According to PET-OMat-S (machine-learned potential), monoclinic BiAlS<sub>2</sub> (P2/c, monoclinic) has a cell volume per atom of 22.4 Å^3/atom.
At the PET-OMAD-S (machine-learned potential) level, Y2LiSb4 (P-4m2) shows a lowest q = 0 optical phonon frequency ν<sub>opt</sub> (minus sign if imaginary) of 60.12 cm^-1.
At the r2SCAN0 level, gamma-CsPbI3 (Pnma) (-2.4% uniaxial strain along [100], other dimensions held) shows a computed band gap of 4.11 eV.
At the r2SCANh level, Al2NP (P3m1) (at 7.5 GPa) shows a computed band gap of 0.50 eV.
According to r2SCAN meta-GGA, hexagonal ordered ScTe<sub>0.5</sub>Se<sub>0.5</sub> (P-6m2, hexagonal) (+1.5% uniaxial strain parallel to [0001]) has a ρ<sub>0λ</sub> within the basal plane of 25.49 10⁻¹⁶ Ω m², a product of resistivity and electron mean free path along the c direction of 17.98 10⁻¹⁶ Ω m², an E(ε) − E(0) of 1.333 meV/atom and an applied uniaxial stress (σ > 0 for tension) of 1.256 GPa.
According to DFT (PBEsol), MgRuNiAl (F-43m) has an electron-phonon resistivity at 300 K of 4.9 uOhm cm.
At the DFT (PBEsol) level, orthorhombic Al<sub>4</sub>Cu<sub>2</sub>CoIr (Cmm2, orthorhombic) shows a lowest q = 0 optical phonon frequency ν<sub>opt</sub> (minus sign if imaginary) of 103.6 cm^-1.
According to SevenNet-l3i5+D3(BJ) (machine-learned potential), trigonal Al<sub>2</sub>Ca<sub>2</sub>Se<sub>5</sub> (P-3m1, trigonal) has a heat of formation of -1.33 eV/atom.
At the PET-OMat-S (machine-learned potential) level, cubic FeHfBa<sub>2</sub>O<sub>6</sub> (Fm-3m, cubic) shows a lowest q = 0 optical phonon frequency ν<sub>opt</sub> (minus sign if imaginary) of 116.0 cm^-1.
According to r2SCAN+D3(BJ), tetragonal In<sub>2</sub>OTe<sub>2</sub> (I4<sub>1</sub>md, tetragonal) has a CBM effective mass of 0.21 m₀.
At the PET-OMat-S (machine-learned potential) level, orthorhombic RuTa<sub>5</sub> (Cmmm, orthorhombic) shows a heat of formation of -0.18 eV/atom.
At the DFT (PBEsol) level, orthorhombic Ni<sub>2</sub>AuCa<sub>2</sub> (Immm, orthorhombic) shows an electron-phonon resistivity at 300 K of 13.1 uOhm cm.